First-principles data

[r2SCAN meta-GGA] Al16Zn8Li16Se37S2 [P1, triclinic], (010) slab: surface energy = 0.54 J/m²